DFT results

Task: estimate the r2SCAN+rVV10 result for Sn2LaCsO6 (P4/mmm, no. 123) (uniaxial [001] strain of -1.5%).
Answer: conduction-band effective mass 0.21 m_0